According to r²SCAN, Ti2In [I4/mmm, no. 139] has a bulk resistivity × MFP, c direction of 16.80 10⁻¹⁶ Ω m².

At the AM05 level, hcp Re [P63/mmc] (-2.4% biaxial strain in the (0001) plane) shows a bulk resistivity × MFP, c direction of 4.054 10⁻¹⁶ Ω m², a strain energy per atom of 47.50 meV atom⁻¹ and an avg. in-plane stress (+ = tension) of -22.59 GPa.

According to r²SCAN, CuAl2 (copper dialuminide) [P-3m1, no. 164] has a bulk resistivity × MFP, c direction of 14.23 10⁻¹⁶ Ω m².

According to r²SCAN, Ru5Ir [R32, no. 155] has a bulk resistivity × MFP, c direction of 4.380 10⁻¹⁶ Ω m².

According to r²SCAN, IrO2 [P42/mnm] (at 1.5 GPa) has a bulk resistivity × MFP, c direction of 16.00 10⁻¹⁶ Ω m².

At the PBEsol level, LaRu2Si2 [I4/mmm, no. 139] (lattice parameters set to LaNi2Si2 values) shows a bulk resistivity × MFP, c direction of 7.451 10⁻¹⁶ Ω m².

At the PBEsol level, Sm-type lithium shows a bulk resistivity × MFP, c direction of 9.341 10⁻¹⁶ Ω m² and a total energy with respect to the body-centered cubic phase of -2.95 meV atom⁻¹.

At the r²SCAN level, NbMoGe4 [P4/mmm, no. 123] shows a bulk resistivity × MFP, c direction of 59.76 10⁻¹⁶ Ω m².

According to r²SCAN, Nb2HfCN2 [I4/mmm, no. 139] has a bulk resistivity × MFP, c direction of 13.88 10⁻¹⁶ Ω m².

According to PBEsol, Ag2CuIn [I-4m2, no. 119] (lattice parameters set to Ag2CuAl values) has a bulk resistivity × MFP, c direction of 9.559 10⁻¹⁶ Ω m².

According to PBEsol, rutile ruthenium dioxide has a bulk resistivity × MFP, c direction of 10.99 10⁻¹⁶ Ω m².

At the PBEsol level, ε-tantalum nitride [P-62m, no. 189] shows a bulk resistivity × MFP, c direction of 36.63 10⁻¹⁶ Ω m².